DFT results

According to r2SCAN+rVV10, AgSn5Sb4 [I4/mmm] has an Ag–Sn nearest-neighbor distance of 2.86 angstrom and a Sn–Sb nearest-neighbor distance of 3.02 angstrom. At the r2SCAN+U level, Cr2RhPuO8 [Cmmm] shows a Cr–O nearest-neighbor distance of 1.95 angstrom, a Rh–O nearest-neighbor distance of 1.98 angstrom and a Pu–O nearest-neighbor distance of 2.06 angstrom. At the r2SCAN+U level, CuFeIrO6 [P-31c] shows an Ir–O nearest-neighbor distance of 1.92 angstrom, a Fe–O nearest-neighbor distance of 1.96 angstrom and a Cu–O nearest-neighbor distance of 2.03 angstrom. At the r2SCAN+rVV10 level, C12H30N2O7 [R3] shows a H–O nearest-neighbor distance of 0.98 angstrom, a C–H nearest-neighbor distance of 1.09 angstrom, an O–N nearest-neighbor distance of 1.39 angstrom and a C–N nearest-neighbor distance of 1.46 angstrom. At the DFT (r2SCAN) level, VW2Mo3 [Cmmm] shows a distance between nearest molybdenum atoms of 2.70 angstrom, a V–Mo nearest-neighbor distance of 2.70 angstrom and a W–Mo nearest-neighbor distance of 2.71 angstrom. At the DFT (r2SCAN) level, Co8Ga [I4/mmm] shows a distance between nearest cobalt atoms of 2.42 angstrom and a Co–Ga nearest-neighbor distance of 2.55 angstrom. According to DFT (r2SCAN), Ti6AlSi [P-6m2] has a distance between nearest titanium atoms of 2.74 angstrom, a Ti–Si nearest-neighbor distance of 2.78 angstrom and a Ti–Al nearest-neighbor distance of 2.80 angstrom. At the r2SCAN+rVV10 level, C6H9CdCl2N3S [P-1] shows a N–H nearest-neighbor distance of 1.02 angstrom, a C–H nearest-neighbor distance of 1.08 angstrom, a C–N nearest-neighbor distance of 1.31 angstrom, a distance between nearest nitrogen atoms of 1.37 angstrom, a C–S nearest-neighbor distance of 1.70 angstrom and a H–Cl nearest-neighbor distance of 2.28 angstrom. At the r2SCAN+U level, K2Cu(SO4)2·6H2O [P21/c] shows a H–O nearest-neighbor distance of 0.98 angstrom, a S–O nearest-neighbor distance of 1.47 angstrom, a Cu–O nearest-neighbor distance of 1.93 angstrom and a K–O nearest-neighbor distance of 2.77 angstrom. At the DFT (r2SCAN) level, K2TiF6 [P-3m1] shows a Ti–F nearest-neighbor distance of 1.87 angstrom and a K–F nearest-neighbor distance of 2.79 angstrom. At the DFT (r2SCAN) level, Cu6AlSi [Pmm2] shows a distance between nearest copper atoms of 2.51 angstrom, a Cu–Si nearest-neighbor distance of 2.51 angstrom and a Cu–Al nearest-neighbor distance of 2.54 angstrom. According to r2SCAN+U, CsLi2UBr6 [C2/c] has a Li–Br nearest-neighbor distance of 2.46 angstrom, a U–Br nearest-neighbor distance of 2.88 angstrom and a Cs–Br nearest-neighbor distance of 3.50 angstrom. According to r2SCAN+rVV10, Ca5Ag2Bi5 [C2/m] has an Ag–Bi nearest-neighbor distance of 2.83 angstrom, a Ca–Ag nearest-neighbor distance of 3.06 angstrom, a distance between nearest bismuth atoms of 3.16 angstrom and a Ca–Bi nearest-neighbor distance of 3.19 angstrom. According to r2SCAN+rVV10, CsRbKBi [F-43m] has a Cs–K nearest-neighbor distance of 3.82 angstrom, a Cs–Rb nearest-neighbor distance of 3.82 angstrom and a Rb–Bi nearest-neighbor distance of 3.82 angstrom. At the r2SCAN+rVV10 level, Ba4Fe2S4I5 [I4/m] shows a Fe–S nearest-neighbor distance of 2.26 angstrom, a Ba–S nearest-neighbor distance of 3.20 angstrom and a Ba–I nearest-neighbor distance of 3.54 angstrom. At the r2SCAN+U level, Cu3AuF8 [P-1] shows a Cu–F nearest-neighbor distance of 1.88 angstrom and an Au–F nearest-neighbor distance of 2.06 angstrom. At the r2SCAN+rVV10 level, Cs2CuScI6 [Fm-3m] shows a Cu–I nearest-neighbor distance of 2.85 angstrom, a Sc–I nearest-neighbor distance of 2.89 angstrom and a Cs–I nearest-neighbor distance of 4.06 angstrom. According to DFT (r2SCAN), Zr2Co3Ga5 [Ibam] has a Co–Ga nearest-neighbor distance of 2.31 angstrom and a Zr–Co nearest-neighbor distance of 2.80 angstrom. At the r2SCAN+U level, K2CuHgF6 [I4/m] shows a Cu–F nearest-neighbor distance of 1.91 angstrom, a Hg–F nearest-neighbor distance of 2.16 angstrom and a K–F nearest-neighbor distance of 2.72 angstrom. According to DFT (r2SCAN), VRhAl5 [P4/mmm] has a Rh–Al nearest-neighbor distance of 2.49 angstrom, a distance between nearest aluminum atoms of 2.75 angstrom and a V–Al nearest-neighbor distance of 2.75 angstrom. According to r2SCAN+U, Y2NiTiO6 [P21/c] has a Ti–O nearest-neighbor distance of 1.95 angstrom, a Ni–O nearest-neighbor distance of 2.06 angstrom and an Y–O nearest-neighbor distance of 2.23 angstrom. At the r2SCAN+U level, double perovskite Ca2CrMoO6 shows a Mo–O nearest-neighbor distance of 1.92 angstrom, a Cr–O nearest-neighbor distance of 1.97 angstrom and a Ca–O nearest-neighbor distance of 2.31 angstrom. At the DFT (r2SCAN) level, LaCuSnS3 [P21/m] shows a Cu–S nearest-neighbor distance of 2.35 angstrom, a La–S nearest-neighbor distance of 2.77 angstrom and a Sn–S nearest-neighbor distance of 2.87 angstrom. According to DFT (r2SCAN), Fe5Pt6Cu [Cmmm] has a Fe–Pt nearest-neighbor distance of 2.64 angstrom and a Pt–Cu nearest-neighbor distance of 2.64 angstrom.